| Crystal | Symmetry | Method | Electron effective mass for density of states calculations [m_e] | Effective density of states at the conduction band edge at 300 K [cm⁻³] | Energy offset of the second conduction band from the first [eV] | Hole mass [m_e] | Density of states effective mass of holes [m_e] | Effective density of states for holes at T = 300 K [cm⁻³] |
|---|---|---|---|---|---|---|---|---|
| In2Se3 | Imm2 | r2SCAN+rVV10 | 0.14 | 1.3e+18 | 2.13 | 0.90 | 1.7 | 5.6e+19 |